DFT results

| Formula | Space group | experiment | Method | Result |
|---|---|---|---|---|
| W3SeS4Te | Cm | - | HSE06+D3 | density 8.280 g/cm³; mean distance to the nearest neighbour 2.439 Å; lattice constant a 5.569 Å; lattice constant b 9.651 Å; lattice constant c 6.914 Å; β of the conventional cell 106.9 ° |
| In2S3 | Cc | In2S3 (I41/amd): density = 4.63 g/cm³ | DFT (r2SCAN) | density 4.107 g/cm³; mean distance to the nearest neighbour 2.461 Å; lattice constant a 12.15 Å; lattice constant b 7.004 Å; lattice constant c 7.409 Å; β of the conventional cell 123.3 ° |
| W6Mo3Cr3C2N10 | Cm | - | DFT (PBEsol) | density 12.50 g/cm³; mean distance to the nearest neighbour 2.089 Å; lattice constant a 4.847 Å; lattice constant b 8.398 Å; lattice constant c 11.17 Å; β of the conventional cell 90.16 ° |
| Am4As3P | Pm-3m | - | DFT (PBEsol) | density 10.62 g/cm³; mean distance to the nearest neighbour 2.884 Å; lattice constant a 5.769 Å; mean distance from P to its 6 nearest neighbours 2.884 Å; mean distance from As to its 6 nearest neighbours 2.884 Å |
| Hg8CdZnS4Se6 | C222 | - | DFT (r2SCAN) | density 7.246 g/cm³; mean distance to the nearest neighbour 2.560 Å; lattice constant a 6.019 Å; lattice constant b 30.17 Å; lattice constant c 6.020 Å; mean distance from Cd to its 4 nearest neighbours 2.581 Å |
| Ru2MoV5C2N2 | C2 | - | DFT (r2SCAN) | density 7.704 g/cm³; mean distance to the nearest neighbour 2.019 Å; lattice constant a 5.797 Å; lattice constant b 7.758 Å; lattice constant c 5.798 Å; β of the conventional cell 90.27 ° |
| InScY2Na4Se8 | C2/m | - | hybrid DFT (HSE06) | density 4.469 g/cm³; mean distance to the nearest neighbour 2.838 Å; lattice constant a 13.99 Å; lattice constant b 8.091 Å; lattice constant c 8.382 Å; β of the conventional cell 123.8 ° |
| K2NaGa3Te6 | C2/m | - | DFT (r2SCAN) | density 4.945 g/cm³; mean distance to the nearest neighbour 2.974 Å; lattice constant a 7.217 Å; lattice constant b 12.48 Å; lattice constant c 8.365 Å; β of the conventional cell 106.4 ° |